α-cristobalite SiO2(101) with 4.9 single silanols per nm², band of the bend of OH bonded to Hf and Si (one mode per cell) at the reacting site before the step O-HfBr3* + NH3 → O-HfBr2(NH2)* + HBr (earlier: HfBr4 binds at O-H and loses Br as HBr), 1.6 nm² cell; rev-vdW-DF2 (remark: not checked against measurements); IR intensity per cell with the field normal to the surface 86 km/mol